First-principles data

tetragonal In2GeTe (#122) | r2SCAN+rVV10 | r2SCAN-BTE κl ∥ a at room temperature 5.65 W/(m·K) | lattice thermal conductivity along the b axis at room temperature (BTE, r2SCAN) 5.65 W/(m·K) | lattice thermal conductivity along the c axis at room temperature (BTE, r2SCAN) 4.90 W/(m·K) | phonon mean free path at 50% cumulative lattice thermal conductivity at room temperature (BTE, r2SCAN) 96.5 nm | isotopically pure average lattice thermal conductivity at room temperature (r2SCAN, BTE) 5.47 W/(m·K) | four-phonon scattering fraction for heat-carrying modes at room temperature from the Boltzmann transport equation with r2SCAN 22.6 %
hexagonal Bi2Ge3O9 (#176) | HSE06 | calculated Eg^dir 4.68 eV | calculated electronic band gap Eg with SOC included 4.53 eV | mass density 6.00 g/cm3 | decomposition energy ΔEd (compound minus competing phases) 5 meV per atom